Computed values

B2GP-PLYP-D3(BJ)//ωB97X-D3(BJ) gives the gas-phase dissociative ionization e⁻ + Rh(NH2)(chd) → Rh(chd)⁺ + NH2 + 2 e⁻ (chd: 1,3-cyclohexadiene) (remark: not checked against measurements) a thermochemical reaction threshold ΔE(0 K) of 9.38 eV.
LAK on r2SCAN geometries predicts that an O atom (bonded to 2 In and 2 Zn; 2.80 Å from the defect) (the higher in coupling of 2 such) at an O vacancy (charge +2; the missing O was bonded to 1 Ga and 3 Zn; nearest metals Ga at 1.8 Å, Zn at 2.0 Å, Zn at 2.2 Å, Zn at 2.7 Å and In at 3.6 Å) in amorphous In-Ga-Zn oxide (In:Ga:Zn = 2:1:2) (remark: such values missed their lab check; a learned potential made the glass) has a ¹⁷O NMR quadrupolar coupling parameter C_Q of 3.32 MHz.
r2SCAN+rVV10 gives a freestanding (011)-oriented nonpolar Pbcn HfO₂ thin film with a thickness of 5 cation layers (bare slab, Miller indices for a 4.9 × 5.7 × 5.2 Å cell) (remark: not checked against measurements; it may have no barrier to the lower form; only metastable) a cation-plane spacing d(1–2), numbered from the outermost plane, mean of top and bottom of 1.753 angstrom and a cation-plane spacing d(2–3), numbered from the outermost plane, mean of top and bottom of 1.946 angstrom.
r2SCAN+rVV10 gives HfBr₄ on amorphous Si₂N₂O with 1.7 NH₂/nm², 3.4 OH/nm² and 3.4 NH/nm² (adsorbed as the whole molecule, 0.85 per square nanometre) (remark: one small patch, and a learned potential made the glass; the surface is metastable, as it has a lower form) an E_def,surf of 0.87 eV, an adsorbate distortion energy of 1.05 eV, an adsorbate-surface interaction energy relative to the deformed fragments of -3.65 eV, a nonlocal dispersion contribution to the adsorption energy of -0.50 eV, a ΔZPE of adsorption of 0.02 eV and a highest-frequency harmonic mode of the adsorbate of 240 cm-1.
r²SCAN predicts that an O atom (bonded to 2 Ga and 2 Zn; 3.44 Å from the defect) at an O vacancy holding one H (charge -1; as H on metal; the missing O was bonded to 2 In and 1 Ga; nearest metals Ga at 1.5 Å, In at 1.8 Å, In at 2.3 Å, Zn at 3.1 Å and Zn at 3.2 Å) in a-InGaZnO₄ cooled at a rate of 3 × 10¹² K/s (remark: not checked against measurements; a learned potential made the glass; it may ionize in a larger cell; metals trap two of the electrons, and in HSE06 such forms are almost never as stable as charge +1; without the cell's charged background, about 0.2 eV higher per unit of positive charge; with the core hole its sign may differ) has a ΔE_B(O 1s, initial state) with respect to the pristine-film O average of 0.51 eV and an O 1s binding energy shift in the initial-state approximation, relative to the same atom without the defect of -0.08 eV.
r2SCAN+rVV10 gives the reaction SiH4(g) + Cl* → H* + SiH3Cl(g) (exchange with a surface group; the two bonds swap partners) at a surface Si atom on chlorine-terminated Si(001)-2×1 surface with one germanium atom just beneath the reaction site (in-plane supercell area 2.36 nm²) (remark: not checked against measurements; includes a rearrangement after desorption) a desorption energy E_des (gaseous product) of -0.08 eV.
r²SCAN predicts that a Ga atom (bonded to 4 O; 3.66 Å from the defect) at an O vacancy holding one H (charge -1; as H on metal; the missing O was bonded to 2 Ga and 1 Zn; nearest metals Ga at 1.2 Å, Ga at 1.8 Å, Zn at 2.5 Å, Ga at 3.3 Å and Ga at 3.3 Å) in amorphous Ga-Zn oxide (Ga:Zn = 5:1) (remark: such values missed their lab check; a learned potential made the glass; metals trap two of the electrons, and in HSE06 such forms are almost never as stable as charge +1) has a C_Q (e²qQ/h) of ⁷¹Ga of 16.0 MHz and a η (EFG) of 0.22.
optB88-vdW//rev-vdW-DF2 predicts that C6H6 adsorbed on Rh(211) (remark: the same calculation in rev-vdW-DF2 missed its lab check on binding energies) has a harmonic-oscillator adsorption free energy at 10 Pa, 200 °C of -1.13 eV, a harmonic-oscillator adsorption free energy at 10 Pa, 300 °C of -0.86 eV and a harmonic-oscillator adsorption free energy at 10 Pa, 400 °C of -0.60 eV.
PBEsol on HSE06 geometries predicts that titanium substituting for hafnium in HfO₄Zr [Pc, no. 7] (polar orthorhombic phase, Hf and Zr in alternate (001) planes, charge -2, spin 1, about C1 symmetry, nucleus: Zr with 7 O at 2.05 to 2.34 Å, 3.38 Å from the atom with the most spin) (remark: not checked against measurements) has a C_Q(⁹¹Zr) of 18.1 MHz.
GGA-PBEsol gives the band of the Si-O stretch of OH bonded to Si (mixed with the motion of the slab's own bonds; the higher in wavenumber of 2 such; one mode per cell) at the reacting site after the step O-H* + MoOCl4 → O-MoOCl3* + HCl on hydroxylated α-cristobalite SiO₂(101) (single silanols, 4.9 OH/nm²) (1.6 nm² per periodic cell) (remark: not checked against measurements; the product may have lower forms) an infrared intensity I_⊥ (per cell, field perpendicular to the surface plane) of 48 km/mol.
RPBE on rescaled r2SCAN geometries gives a freestanding 0.45-nm-thick (112)-oriented thin film of AsTa [I4₁md, no. 109] (Ta-terminated upper face, dissimilar lower face, 4 atomic layers, I ∥ [111̄] at 300 K) (remark: not checked against measurements; gapped, so only thermal carriers conduct and the value is very unsure) a G_ball/W of 0.138 G₀/nm, a G_ballistic/A of 0.0235 ×10¹⁵ S/m², a bulk-normalized ballistic conductance per area of 0.942 and a bulk-normalized conductivity (CRTA, same τ as bulk) of 0.572.
HSE06-D3//r2SCAN+rVV10 predicts that HfF4 adsorbed on β-Si3N4(0001) with 6.0 NH2 and 6.0 NH per nm² (coverage 0.67 per nm², intact) (remark: not checked against measurements) has an adsorption energy, defined as E(adsorbate/surface) − E(surface) − E(free adsorbate) of -1.59 eV.
HISS gives a Si dangling bond back-bonded to three C atoms near the SiO₂/4H-SiC(11̄00) interface (0.2 Å into the 4H-SiC from interface 1, total charge 0, reaction: Si• + H2 → Si-H + H) (remark: one path at one site in one model; the end was held apart, and is no minimum; the same calculation in HSE06 missed its lab check) an energy change from the isolated neutral dangling bond and gaseous H₂ to the final state of 0.93 eV.
PBE0-D4//rev-vdW-DF2 predicts that solid SnBr4 (molecular crystal, space group P21/c, 4 formula units per primitive cell) (remark: the same calculation in rev-vdW-DF2 missed its lab check on differences between like compounds; melting and decomposition are ignored) has a log₁₀(P_sat/Pa) at -25 °C of -1.4, a log₁₀(P_sat/Pa) at 25 °C of 1.1, a log₁₀(P_sat/Pa) at 75 °C of 2.9 and a T_sub(P_vap = 1 Torr) of 325 K.
rev-vdW-DF2//r2SCAN+rVV10 gives the etch reaction CaF2(s) + CH3COOH(g) → CaF(CH3COO)(g) + HF(g) of bulk CaF₂ crystal [Fm-3m] (remark: only r2SCAN+rVV10 has a lab check's verdict) a total reaction energy per atom removed of 3.78 eV.
TASK on r2SCAN geometries gives F-43m InP containing 6.1×10²⁰ cm⁻³ of Sn_In defects (3.12% of In sites) (neutral dopants in a periodic supercell, lattice constants fixed at the undoped r2SCAN+rVV10 values, without SOC) (remark: not checked against measurements; its carriers are neither clearly free nor bound; the conduction band edge is ill-defined) a doping-induced shift of the lowest sublevel of the split conduction band edge (majority spin) of -0.258 eV, a spectral weight of the lowest sublevel of the split conduction band edge (majority spin) of 63 %, an energy shift upon doping of the second-lowest majority-spin level of the split conduction band minimum of 0.205 eV and a spectral weight of the second-lowest level into which the conduction band edge splits (majority spin) of 34 %.
HSE06 ΔSCF on r2SCAN+rVV10 geometries predicts that a surface Zn atom (bonded to 4 O; 1.4 Å below the surface's top heavy atom; one of 6 alike) of ZnO(0001) (wurtzite, hydroxylated, 5.6 bridging OH/nm²) (remark: the slab has an unscreened polarization field; the slab's own field lowers the top's lines by roughly 0.2 eV against the substrate's) has a ΔE_B(Zn 2p3/2) relative to the substrate line of 0.39 eV.
PBE0-D3(BJ)//ωB97X-D3(BJ) gives the gas-phase dissociative electron attachment e⁻ + dmp → (CH3)2NCH2CHCH2 + H⁻ (parent molecule: 3-dimethylaminopropyl radical) (remark: not checked against measurements) a thermochemical reaction threshold ΔE(0 K) of 0.92 eV.
rev-vdW-DF2 predicts that Si2H6 adsorbed on Mo(110) precovered with 10.7 O per nm² (1.12 nm² cell) (remark: the layer rearranges into a higher form than its reference, and a lower one may exist; an adsorbate has partly split; an adsorbed state may be short-lived; it may split as it lands; the layer has a lower arrangement that the search missed) has a net adsorbate charge (Bader partitioning of the electron density) of -0.22 e, a work function shift upon adsorption of -0.20 eV and a harmonic ν_max of the adsorbate of 2166 cm-1.
RPBE predicts that Mn_3 on TiN(111) whose next N layer is fully replaced by NH (before reaction with the surface) (remark: the same calculation in r2SCAN+rVV10 missed its lab check; rests on an intact structure that is metastable against reacting with the surface; its magnetic state differs between methods; an idealized termination) has an energy of the heaped or upright form less the flat-lying form of -0.03 eV.
a collision-limit estimate on PBE0-D3(BJ) with Lindemann falloff gives the gas-phase reaction Rh(CH2CHCHCH2)Cp → RhCp + CH2CHCHCH2 (remark: not checked against measurements; the products need a change of spin) a log₁₀ k_ub (s⁻¹), upper bound at T = 300 °C and p(N₂) = 100 Pa of -9.2.
HSE predicts that molybdenum substituting for silicon in 4H-CSi [P6₃mc, no. 186] (energetically preferred configuration in each charge state) (remark: not checked against measurements) has a lowest principal elastic dipole moment at charge +2 and E_F = E_v (positive sign: defect expands the lattice) of 0.3 eV, a middle principal elastic dipole moment at charge +2, Fermi level at VBM (sign convention: positive expands the crystal) of 10.7 eV and a P_1 in the +2 charge state for E_F = E_v (elastic dipole principal values ordered P_1 ≥ P_2 ≥ P_3, positive for dilatation of the crystal) of 10.7 eV.
B2GP-PLYP-D3(BJ)//ωB97X-D3(BJ) predicts that dissociative ionization of gaseous HfF₂(OH) into HfF(OH) + F⁺ + 2 e⁻ by electron impact (remark: not checked against measurements) has a thermochemical reaction threshold ΔE(0 K) of 24.03 eV.
r²SCAN predicts that interstitial In in a-Si:H with 10 at.% H (most stable site in each amorphous cell, cell-averaged) (remark: not checked against measurements; a learned potential made the glass; charge or spin leaves the guest in some cells; inside a band) has a charge-state transition level (+1/+3) referenced to the VBM of -0.31 eV.
r2SCAN+rVV10 gives Y,Ta-codoped polar orthorhombic ZrO₂ (Pca2₁) with 6.25% Y and 6.25% Ta on the cation sites ((001) film with ε_xx = ε_yy = +2% in the film plane, one Zr₂₈Y₂Ta₂O₆₄ SQS supercell, homogeneous reversal, former spacer layers carrying the polarization afterwards and former polar layers acting as spacers) a mean anion displacement relative to the cations of 0.516 angstrom and a path-averaged Z* per anion of -1.89 e.
r²SCAN predicts that B on Al's site next to Si on Al's site in wurtzite AlN [P63mc] (charge +1) has a q_Bader(Al) for one atom 3.3 Å from the defect center of 2.40 e, a q_Bader(N) for one atom 3.4 Å from the defect center of -2.38 e, a q_Bader(Al) for one atom 3.9 Å from the defect center of 2.40 e, a q_Bader(Al) for one atom 4.0 Å from the defect center of 2.40 e and a q_Bader(Al) for one atom 4.5 Å from the defect center of 2.40 e.
RPBE//rev-vdW-DF2 predicts that the reaction SiHF3* → SiF3* + H* on W(110) (remark: it probably has a faster way to split; no saddle was found on the path; the reactant is unbound in this method, so this means little; the top lies below the separated reactants or products) has a barrier along the proposed path, relative to the adsorbed reactant of -0.04 eV.
r2SCAN+rVV10 gives tetragonal (P42/nmc) ZrO2 with Mo on 6.25% of the cation sites and compensating vacancies on 3.12% of the cation sites (stress-free, one quasi-random Zr29Mo2O64 cell) (remark: the tetragonal cell is distorted, and is tetragonal only on average) an average Born effective charge of Mo of 6.18 e, an average Born effective charge of Zr of 5.46 e and an average Born effective charge of O of -2.67 e.
LAK on r2SCAN geometries predicts that an In atom (bonded to 5 O; 3.22 Å from the defect) at an O vacancy (charge 0; the missing O was bonded to 1 In, 2 Ga and 1 Zn; nearest metals Ga at 1.5 Å, In at 1.9 Å, Zn at 2.0 Å, Ga at 2.4 Å and In at 3.2 Å) in amorphous In-Ga-Zn oxide (In:Ga:Zn = 2:1:3) (remark: such values missed their lab check, which had only other elements; a learned potential made the glass) has a nuclear quadrupole interaction constant C_Q(¹¹⁵In) of -272 MHz.
r²SCAN gives charge-compensated La/Y co-doped polar orthorhombic HfO₂ (Pca2_1) with La on 6.25% and Y on 6.25% of cation sites and vacancies on 3.12% of O sites (stress-free, one SQS (Hf₂₈La₂Y₂O₆₂), homogeneous switching, polar layers become spacers and spacers become polar) (remark: the same calculation in r2SCAN+rVV10 missed its lab check; real films switch at far lower fields) an intrinsic coercive field from max. dE/dP along the path, forward switching of 10.1 MV/cm and an intrinsic E_c from the steepest slope of the path (backward) of 6.7 MV/cm.
HSE06 on r2SCAN geometries predicts that a Ga atom (bonded to 4 O at 1.81 to 1.87 Å) in amorphous In-Ga-Zn oxide (In:Ga:Zn = 1:1:2) (defect-free, quenched sample 4) (remark: such values missed their lab check; a learned potential made the glass) has a C_Q (e²qQ/h) of ⁷¹Ga of -10.0 MHz.
HSE06//r2SCAN+rVV10 gives the reaction HBr(g) → Br(surface) + 1/2 H2(g) on Ge(100) slab with Br surface coverage of 6.3 atoms per square nanometre, built from the bare p(2×2) surface with buckled dimers (1.28 nm² slab cell) (remark: r2SCAN+rVV10 missed its lab check on metals) a mean reaction energy between zero coverage and this coverage of -1.23 eV.